First-principles data

At the DFT-PBE level, AlGaInP<sub>3</sub>(11-20) in P3m1 (4.0 Å film) shows an ionisation energy of 5.71 eV.

At the revPBE+D3(BJ)+SOC level, a two-dimensional (2D) nanosheet of ordered GaSe<sub>0.5</sub>S<sub>0.5</sub> in R3m (3 layers) (remark: doubtful) shows an ionisation energy of 5.02 eV.

At the DFT (LDA) level, a two-dimensional (2D) nanosheet of SnPbO<sub>2</sub> in P4/nmm (1 layer) (remark: doubtful) shows an ionisation energy of 4.54 eV.

According to PBE+D3(BJ), a sheet of MnS2 in P-1 (1 layer) has an ionisation energy of 5.80 eV.